Computed values

AlGa₄Mg₂Sr [R-3m, rhombohedral]
functional: r²SCAN
Fermi-level density of states: 0.41 per eV per atom

ZnTiSc₂O [P4/mmm, tetragonal]
functional: r²SCAN
Sc 3d partial density of states at the Fermi level per eV per Sc atom: 0.49
Ti 3d partial density of states at the Fermi level per eV per Ti atom: 1.38
Zn 3d partial density of states at the Fermi level per eV per Zn atom: 0.013
O 2p partial density of states at the Fermi level per eV per O atom: 0.030

MnH₂F₄ [Fddd, orthorhombic]
functional: r²SCAN+U
formation energy: -2.22 eV atom⁻¹

ZnZr₂C [R-3m, rhombohedral]
functional: r²SCAN
electric field gradient V_zz at Zr: 5.52 ×10²¹ V/m²
η_Q(Zr): 0.00
modulus of the zirconium nuclear quadrupole coupling e²Qq/h: 23.5 MHz
frequency of the uppermost Zr NQR line: 7.04 MHz
electric field gradient V_zz at Zn: -7.61 ×10²¹ V/m²
η_Q(Zn): 0.00

SrScO₅As [C2/c, monoclinic]
functional: HSE
calculated band gap: 4.76 eV

CdSiN₂ [I-42d, tetragonal]
functional: r²SCAN
VB1–VB2 splitting: 0.30 eV

Ni9Ga2Al [P4/mmm]
functional: r²SCAN
L* (CIELAB colour): 86
a*: -3
yellowness (b*): 5
C* (CIELAB color): 6

TmTlLiCl₅ [C2/c, monoclinic]
functional: r²SCAN+rVV10
n-type DOS effective mass: 2.1 m_0
N_c at 300 K: 7.8e+19 per cm³
CB1–CB2 separation: 0.24 eV
hole effective mass: 1.3 m_0
density-of-states mass m_d* for holes: 1.9 m_0
N_v at 300 K: 6.5e+19 per cm³

AgCuBaSb₂ [P4/nmm, tetragonal]
functional: r²SCAN+rVV10
modulus of the copper nuclear quadrupole coupling e²Qq/h: 10.2 MHz
frequency of the uppermost Cu NQR line: 5.11 MHz
electric field gradient V_zz at Ag: -0.69 ×10²¹ V/m²
η_Q(Ag): 0.00

PuSrO₂Cl [P2₁/m, monoclinic]
functional: r²SCAN
total magnetic moment per atom: 1.00 Bohr magnetons per atom

MgY₄Se₅ [I4/m, tetragonal]
functional: r²SCAN
bulk modulus B_0: 79 GPa

Ga₄La₉ [I4/m, tetragonal]
functional: r²SCAN
per-atom electron population of the occupied La(5d) states: 2.2
normalized first moment of the occupied La 5d projected density of states about E_F: -1.32 eV
per-atom electron population of the occupied La(4f) states: 0.1
normalized first moment of the occupied La 4f projected density of states about E_F: -0.86 eV
per-atom electron population of the occupied Ga(4s) states: 1.2
normalized first moment of the occupied Ga 4s projected density of states about E_F: -5.86 eV